First-principles data

| Formula | Space group | System | Theory | Remark | Result |
|---|---|---|---|---|---|
| TaMo2B2(100) surface | P4/mbm | thickness t = 12.1 Å | LDA | doubtful: it includes the strain energy of another functional's geometry | surface energy γ 3.4 J m-2 |
| La2ZnPtO6 | C2/m | Ga on the Zn site (Ga_Zn), 1 out of 4 | r²SCAN | - | energy of substitution 0.1 eV |
| Fe5CoGe6 | P2/m | Sn on the Ge site (Sn_Ge) (next to 2 Co and 4 Fe), 1 out of 12 | BEEF-vdW | doubtful: it includes the strain energy of another functional's geometry | energy of substitution 0.6 eV |
| WRu3Si2 | P4/mmm | - | BLYP | - | electronic density of states near the Fermi level (within about 0.4 eV) 0.452 states/eV per atom |
| La2Pd5Zn2 | P4/mmm | neutral La vacancy (16-fold site), 36-atom cell | HSE06 | - | electronic density of states near the Fermi level (within about 0.4 eV) 0.306 states/eV per atom |
| ZrRh5In4(110) surface | P4/mmm | thickness t = 9.2 Å | HSE06 | - | calculated energy gap 0.0 eV |
| Ta3S4 | P6_3/m | Cl on the S site (Cl_S) (6-fold site), 1 out of 16 | PET-OMAD-S (machine-learned potential) | - | energy of substitution 1.7 eV |
| BaIrPtO6(11-20) surface | P312 | thickness t = 10.6 Å | optB88-vdW | - | net magnetization 0.1 μ_B/atom |